Computed values

Task: estimate the HSE06 result for interstitial H in cubic CaF2.
Answer: r_min(H–F), charge state q = +1 1.11 Å